{"formula": "antiperovskite Li3HSe", "xc": "G0W0 with the Bethe-Salpeter equation (from r²SCAN)", "remark": "estimated for the indirect exciton, with the direct one at 5.52 eV", "calculated Eg^opt (G0W0+BSE) [eV]": 4.96}